At the SG4 level, the Pd-Rh-Ru compound PdRhRu12 (P2/m, #10) shows a density of states within about 0.4 eV of the Fermi level of 1.073 states/eV per atom and an energy of mixing from PdRu6 and RhRu6 in the R-3m structure of 7.583 meV/atom.
At the rev-vdW-DF2 level, an I atom occupying a Te lattice site (next to 3 Mo) in TiMoSe2Te2 (P3m1, #156) (with 25% iodine) shows a density of states within about 0.4 eV of the Fermi level of 0.686 states/eV per atom.
According to LAK, the Ti-Ru-Ni-Al compound TiRu2NiAl2 (P4mm, #99) has a density of states within about 0.4 eV of the Fermi level of 0.345 states/eV per atom.
At the PBEsol level, an As atom occupying a Si lattice site (site 5 of 5) in ordered Ge2.5Si2.5C (P1, #1) (substitution level 1/10) shows a density of states within about 0.4 eV of the Fermi level of 0.203 states/eV per atom.
At the HSE06 level, Tl substituting for Al in YGaAl2 (P4/mmm) (1 in 16) shows a density of states within about 0.4 eV of the Fermi level of 0.304 states/eV per atom.
At the r²SCAN+SOC level, a neutral H interstitial in TaNbC2 (P-1) (32-atom cell) shows a density of states within about 0.4 eV of the Fermi level of 0.301 states/eV per atom.
At the PBEsol level, a Cl atom occupying a Br lattice site in K2RuBr6 (potassium ruthenium bromide) (Fm-3m, #225) (substitution level 1/24) shows a density of states within about 0.4 eV of the Fermi level of 0.470 states/eV per atom, a spin polarisation near the Fermi level of -69.50 %, a net spin moment of the cell of 8 μB and a largest spin moment on one atom of 1.333 μB.
According to HSE12s, TaMoS4 (tantalum molybdenum sulfide) (R3m, #160) has a density of states within about 0.4 eV of the Fermi level of 0.299 states/eV per atom.
According to HSE06, a Tl atom occupying a Ga lattice site in La-Ga-Al compound La4Ga2Al (R-3m, #166) (substitution level 1/8) has a density of states within about 0.4 eV of the Fermi level of 0.746 states/eV per atom.
According to v2-sregTM, a Cl atom occupying an O lattice site in Ba2YbReO6 (barium ytterbium rhenium oxide) (Fm-3m, #225) (substitution level 1/24) has a density of states within about 0.4 eV of the Fermi level of 0.519 states/eV per atom.
At the r2SCAN level, the Au-Zn compound Au7Zn (Fm-3m, #225) shows a density of states within about 0.4 eV of the Fermi level of 0.296 states/eV per atom.
According to HSE06, a P atom occupying a C lattice site (site 5 of 8) in TaSiC2 (Cm, #8) (substitution level 1/24) has a density of states within about 0.4 eV of the Fermi level of 0.234 states/eV per atom.